First-principles data

Task: estimate the LDA result for Mg$_3$Cu$_3$Bi$_4$ (P$\bar{4}$3m) (remark: doubtful: it includes the strain energy of another functional's geometry).
Answer: E$_f$ 0.16 eV atom⁻¹

Task: estimate the WC result for NaLiTlPO4 (I-4).
Answer: E$_f$ -2.05 eV atom⁻¹

Q: What does vdW-DF3-opt2 give for Mg$_4$PtRh (Cmmm)?
A: The E$_f$ is -0.51 eV atom⁻¹.

Q: What does MACE-MPA-0 (machine-learned potential) give for ordered Ga$_{0.375}$Al$_{0.625}$P$_{0.875}$As$_{0.125}$ (R3m)?
A: The E$_f$ is -0.53 eV atom⁻¹.

Task: estimate the RPA@r²SCAN result for CaIrO3-type zinc metagermanate.
Answer: E$_f$ -1.68 eV atom⁻¹

Task: estimate the PET-MAD-S 1.6 (machine-learned potential) result for La2HfRh4Pb3 (P-4m2).
Answer: E$_f$ -0.57 eV atom⁻¹

Q: What does MACE-MPA-0 (machine-learned potential) give for iridium monosilicide (Pmmn)?
A: The E$_f$ is -0.58 eV atom⁻¹.
When IrSi (Pnma) is measured, the formation enthalpy is -134 kJ/mol (298 K).

Task: estimate the PBEsol result for Pb$_6$ZnSTe$_6$ (R3m).
Answer: E$_f$ -0.34 eV atom⁻¹

Task: estimate the PET-MAD-S 1.6 (machine-learned potential) result for Ti4N3 (Cmmm).
Answer: E$_f$ -1.84 eV atom⁻¹

Task: estimate the SevenNet-0 (machine-learned potential) result for Co$_4$Au$_5$ (I4/mmm).
Answer: E$_f$ 0.26 eV atom⁻¹

Task: estimate the r2SCAN result for Mg$_3$Hg$_4$Se$_7$ (R3m).
Answer: E$_f$ -0.77 eV atom⁻¹

Task: estimate the r²SCAN-L result for lanthanum scandate (Imma) (remark: doubtful: the cell isn't fully relaxed).
Answer: E$_f$ -3.74 eV atom⁻¹

Q: What does mBEEF give for YCr$_2$Ge$_2$ (I4/mmm) (remark: doubtful: it includes the strain energy of another functional's geometry)?
A: The E$_f$ is -0.50 eV atom⁻¹.

Task: estimate the r2SCAN result for CdInPS (R3m).
Answer: E$_f$ -0.57 eV atom⁻¹

Task: estimate the LDA result for zinc nitride fluoride (I4$_1$/amd) (remark: doubtful: it includes the strain energy of another functional's geometry).
Answer: E$_f$ -0.95 eV atom⁻¹

Q: What does PET-OMAD-S (machine-learned potential) give for ordered Rb$_{0.75}$K$_{0.25}$InSbH (R3m)?
A: The E$_f$ is -0.28 eV atom⁻¹.